First-principles data

We ran r²SCAN on Ta4Mo5 in #164 and found that its incompressibility is 245 GPa.
When BaAg2SnS4 in #23 is calculated with r²SCAN+rVV10, the G is 18 GPa and the E-modulus is 46 GPa.
We ran r²SCAN on BaCo5Sb3 in #63 (without spin polarization) and found that its enthalpy of formation is 0.0 eV per atom.
When MgMnF4 in #14 is calculated with r²SCAN+U+rVV10, the largest local moment is 4.22 Bohr magnetons, the saturation magnetic polarisation J_s is 0.00 T and the ferromagnetic stabilization energy relative to the lowest competing magnetic order is -10 meV per magnetic atom.
When Sr2Ca4N3 in #12 is calculated with r²SCAN+rVV10, the density ρ is 2.70 g/cc, the energy above the lowest-energy combination of other phases is 21 meV per atom, the atomisation energy per atom is 3.86 eV per atom and the density of states at the Fermi level is 0.26 per eV per atom.
When Ta2BC in #59 is calculated with r²SCAN, the density ρ is 14.25 g/cc, the atomisation energy per atom is 8.21 eV per atom and the density of states at the Fermi level is 0.20 per eV per atom.
When K2HgPb4 in #121 is calculated with HSE06, the calculated bandgap is 0.6 eV.
We ran HSE06 on KAuF6 in #166 and found that its calculated direct gap E_g^dir is 4.41 eV.
We ran r²SCAN on CdFeO3 in #148 and found that its calculated bandgap is 0.0 eV.
We ran PBE on GdTiO3 in Pnma and found that its atomic volume is 12 A^3/atom.
When Na2SrV3O9 in #14 is calculated with r²SCAN+U (remark: the magnetic order is undecided), the net magnetization is 0.1 μ_B/atom.
We ran r²SCAN on HfOs2 in P63/mmc and found that its net magnetization is 0.0 μ_B/atom.